Computed values

Formula, Space group, Case, Theory, Remark, Result
YAlN2, P4/mmm, at 3 GPa, DFT-PBE, -, average volume per atom 12.0 Å^3/atom
L12 LuAl3, Pm-3m, -, rev-vdW-DF2, doubtful, average v_F 7.262 10⁵ m/s
trigonal Mg2ZnO3, P-3m1, (11-20) plane strained biaxially by -0.5%, DFT-PBEsol, -, ε_s 13.5
rhombohedral copper aluminum ditelluride, R-3m, -, DFT-PBE, -, average volume per atom 22.7 Å^3/atom